DFT results

With r2SCAN+U, we obtain for calcite-type nickelous carbonate (evaluated at temperature T = 600 K) a κ_ph ∥ a of 7.0 W m⁻¹ K⁻¹, a LTC along the b-axis of 7.0 W m⁻¹ K⁻¹ and a c-axis lattice thermal conductivity of 6.7 W m⁻¹ K⁻¹.
With r²SCAN, we obtain for Ba3ZnSb2O9 [P-3m1] (evaluated at temperature T = 600 K) a κ_lat of 2.1 W m⁻¹ K⁻¹, a phonon thermal conductivity of the isotopically pure crystal of 2.1 W m⁻¹ K⁻¹, a κ_ph with boundary scattering for 100 nm grains of 1.8 W m⁻¹ K⁻¹, a phononic thermal diffusivity of 0.75 mm²/s, a C_V of 2.86 MJ/(m³ K) and an anharmonic phonon linewidth as a percentage of phonon frequency (weighted by heat capacity) of 5.7.
With r²SCAN, we obtain for PdNb2O6 [C2/c] (evaluated at temperature T = 600 K) a κ_ph ∥ a of 2.4 W m⁻¹ K⁻¹, a LTC along the b-axis of 2.5 W m⁻¹ K⁻¹ and a c-axis lattice thermal conductivity of 4.6 W m⁻¹ K⁻¹.
With r²SCAN, we obtain for CuGeON [Pmc2_1] (evaluated at temperature T = 600 K) a κ_ph ∥ a of 12 W m⁻¹ K⁻¹, a LTC along the b-axis of 9.9 W m⁻¹ K⁻¹ and a c-axis lattice thermal conductivity of 10 W m⁻¹ K⁻¹.
Calculations on Sr2PtN2 [I4/mmm] (evaluated at temperature T = 300 K) with r²SCAN yield a κ_lat of 7.7 W m⁻¹ K⁻¹, a phonon thermal conductivity of the isotopically pure crystal of 7.8 W m⁻¹ K⁻¹, a κ_ph with boundary scattering for 100 nm grains of 5.3 W m⁻¹ K⁻¹, a phononic thermal diffusivity of 4.1 mm²/s, a C_V of 1.89 MJ/(m³ K) and an anharmonic phonon linewidth as a percentage of phonon frequency (weighted by heat capacity) of 1.3.
Calculations on Zn3WN4 [Pmn21] (at 300 K) with r²SCAN yield a κ_lat of 37 W m⁻¹ K⁻¹, a phonon thermal conductivity of the isotopically pure crystal of 42 W m⁻¹ K⁻¹, a κ_ph with boundary scattering for 100 nm grains of 14 W m⁻¹ K⁻¹, a phononic thermal diffusivity of 14 mm²/s, a C_V of 2.56 MJ/(m³ K) and an anharmonic phonon linewidth as a percentage of phonon frequency (weighted by heat capacity) of 0.57.
With r²SCAN, we obtain for Ba5(AsO4)3Cl (barium arsenate chloride) [P6_3/m] (evaluated at temperature T = 300 K) a κ_ph ∥ a of 0.98 W m⁻¹ K⁻¹, a LTC along the b-axis of 0.98 W m⁻¹ K⁻¹ and a c-axis lattice thermal conductivity of 1.2 W m⁻¹ K⁻¹.
With r²SCAN, we obtain for ZrNb3O6 [R-3] (at 300 K) a κ_ph ∥ a of 12 W m⁻¹ K⁻¹, a LTC along the b-axis of 12 W m⁻¹ K⁻¹ and a c-axis lattice thermal conductivity of 14 W m⁻¹ K⁻¹.
Calculations on InCrO3 [R-3] (evaluated at temperature T = 300 K) with r2SCAN+U yield a κ_ph ∥ a of 15 W m⁻¹ K⁻¹, a LTC along the b-axis of 15 W m⁻¹ K⁻¹ and a c-axis lattice thermal conductivity of 16 W m⁻¹ K⁻¹.
Calculations on K4HgAs2 [R-3m] (evaluated at temperature T = 300 K) with r2SCAN+rVV10 yield a κ_ph ∥ a of 1.1 W m⁻¹ K⁻¹, a LTC along the b-axis of 1.1 W m⁻¹ K⁻¹ and a c-axis lattice thermal conductivity of 1.2 W m⁻¹ K⁻¹.
With r²SCAN, we obtain for BaAuSF [Cmme] (evaluated at temperature T = 300 K) a κ_ph ∥ a of 3.0 W m⁻¹ K⁻¹, a LTC along the b-axis of 2.7 W m⁻¹ K⁻¹ and a c-axis lattice thermal conductivity of 1.7 W m⁻¹ K⁻¹.
With r2SCAN+rVV10, we obtain for BaZnOTe [P6_3mc] (evaluated at temperature T = 300 K) a κ_lat of 4.9 W m⁻¹ K⁻¹, a phonon thermal conductivity of the isotopically pure crystal of 4.9 W m⁻¹ K⁻¹, a κ_ph with boundary scattering for 100 nm grains of 3.2 W m⁻¹ K⁻¹, a phononic thermal diffusivity of 3.3 mm²/s, a C_V of 1.50 MJ/(m³ K) and an anharmonic phonon linewidth as a percentage of phonon frequency (weighted by heat capacity) of 1.7.
With r²SCAN, we obtain for KPd2O3 [R-3m] (evaluated at temperature T = 300 K) a κ_ph ∥ a of 11 W m⁻¹ K⁻¹, a LTC along the b-axis of 11 W m⁻¹ K⁻¹ and a c-axis lattice thermal conductivity of 2.9 W m⁻¹ K⁻¹.
With r2SCAN+rVV10, we obtain for Ba2Cu2ThSe5 [C2/m] (at 300 K) a κ_lat of 1.8 W m⁻¹ K⁻¹, a phonon thermal conductivity of the isotopically pure crystal of 1.9 W m⁻¹ K⁻¹, a κ_ph with boundary scattering for 100 nm grains of 1.4 W m⁻¹ K⁻¹, a phononic thermal diffusivity of 1.2 mm²/s, a C_V of 1.53 MJ/(m³ K) and an anharmonic phonon linewidth as a percentage of phonon frequency (weighted by heat capacity) of 2.6.
With r2SCAN+rVV10, we obtain for ZrRuI6 [P31m] (evaluated at temperature T = 600 K) a κ_lat of 0.64 W m⁻¹ K⁻¹, a phonon thermal conductivity of the isotopically pure crystal of 0.64 W m⁻¹ K⁻¹, a κ_ph with boundary scattering for 100 nm grains of 0.56 W m⁻¹ K⁻¹, a phononic thermal diffusivity of 0.56 mm²/s, a C_V of 1.14 MJ/(m³ K) and an anharmonic phonon linewidth as a percentage of phonon frequency (weighted by heat capacity) of 4.8.
With r²SCAN, we obtain for NaP4N7 [C2/c] (evaluated at temperature T = 600 K) a κ_ph ∥ a of 6.1 W m⁻¹ K⁻¹, a LTC along the b-axis of 8.1 W m⁻¹ K⁻¹ and a c-axis lattice thermal conductivity of 14 W m⁻¹ K⁻¹.
With r²SCAN, we obtain for Cu8O7 [Cm] (evaluated at temperature T = 600 K) a κ_lat of 4.2 W m⁻¹ K⁻¹, a phonon thermal conductivity of the isotopically pure crystal of 4.2 W m⁻¹ K⁻¹, a κ_ph with boundary scattering for 100 nm grains of 3.5 W m⁻¹ K⁻¹, a phononic thermal diffusivity of 1.2 mm²/s, a C_V of 3.50 MJ/(m³ K) and an anharmonic phonon linewidth as a percentage of phonon frequency (weighted by heat capacity) of 4.8.
With r²SCAN, we obtain for usovite (Ba2CaMgAl2F14) (evaluated at temperature T = 600 K) a κ_ph ∥ a of 0.98 W m⁻¹ K⁻¹, a LTC along the b-axis of 1.2 W m⁻¹ K⁻¹ and a c-axis lattice thermal conductivity of 1.1 W m⁻¹ K⁻¹.
With r²SCAN, we obtain for MgAl2TeO6 [C2/c] (evaluated at temperature T = 600 K) a κ_ph ∥ a of 4.6 W m⁻¹ K⁻¹, a LTC along the b-axis of 3.8 W m⁻¹ K⁻¹ and a c-axis lattice thermal conductivity of 5.7 W m⁻¹ K⁻¹.
With r²SCAN, we obtain for Eu2H3Cl [P-3m1] (evaluated at temperature T = 300 K) a κ_lat of 2.9 W m⁻¹ K⁻¹, a phonon thermal conductivity of the isotopically pure crystal of 2.9 W m⁻¹ K⁻¹, a κ_ph with boundary scattering for 100 nm grains of 2.3 W m⁻¹ K⁻¹, a phononic thermal diffusivity of 1.7 mm²/s, a C_V of 1.69 MJ/(m³ K) and an anharmonic phonon linewidth as a percentage of phonon frequency (weighted by heat capacity) of 4.0.
Calculations on MgInRhO4 [P4_122] (evaluated at temperature T = 300 K) with r²SCAN yield a κ_ph ∥ a of 22 W m⁻¹ K⁻¹, a LTC along the b-axis of 22 W m⁻¹ K⁻¹ and a c-axis lattice thermal conductivity of 26 W m⁻¹ K⁻¹.
Calculations on Y6PdBr10 [P-1] (evaluated at temperature T = 600 K) with r2SCAN+rVV10 yield a κ_lat of 0.49 W m⁻¹ K⁻¹, a phonon thermal conductivity of the isotopically pure crystal of 0.49 W m⁻¹ K⁻¹, a κ_ph with boundary scattering for 100 nm grains of 0.44 W m⁻¹ K⁻¹, a phononic thermal diffusivity of 0.37 mm²/s, a C_V of 1.33 MJ/(m³ K) and an anharmonic phonon linewidth as a percentage of phonon frequency (weighted by heat capacity) of 7.0.
Calculations on CaZrO3 (calcium zirconium trioxide) [Cmcm] (evaluated at temperature T = 300 K) with r²SCAN yield a κ_lat of 7.2 W m⁻¹ K⁻¹, a phonon thermal conductivity of the isotopically pure crystal of 7.3 W m⁻¹ K⁻¹, a κ_ph with boundary scattering for 100 nm grains of 5.7 W m⁻¹ K⁻¹, a phononic thermal diffusivity of 2.8 mm²/s, a C_V of 2.61 MJ/(m³ K) and an anharmonic phonon linewidth as a percentage of phonon frequency (weighted by heat capacity) of 2.6. In the lab, CaZrO3 (Pnma) shows a thermal conductivity of 4.6 W/(m K) (commercial dielectric ceramic grade).
Calculations on TlPd3O4 [Fm-3m] (evaluated at temperature T = 600 K) with r²SCAN yield a κ_lat of 5.2 W m⁻¹ K⁻¹, a phonon thermal conductivity of the isotopically pure crystal of 5.5 W m⁻¹ K⁻¹, a κ_ph with boundary scattering for 100 nm grains of 4.3 W m⁻¹ K⁻¹, a phononic thermal diffusivity of 1.9 mm²/s, a C_V of 2.77 MJ/(m³ K) and an anharmonic phonon linewidth as a percentage of phonon frequency (weighted by heat capacity) of 2.6.